When [Y(NH2O)(H2O)6]²⁺(aq) (distorted dodecahedral, singlet, ligand bound by 1 O on N and 1 amine N; ligand, in any protonation state: hydroxylamine) is calculated with B3LYP-D4/C-PCM with no outer waters, the bond length from Y to the ligand's O on N is 2.185 Å, the bond length d(Y–N) to the amine donor is 2.371 Å, the shortest Y–OH2 bond length is 2.401 Å and the longest Y–O(aqua) distance is 2.452 Å.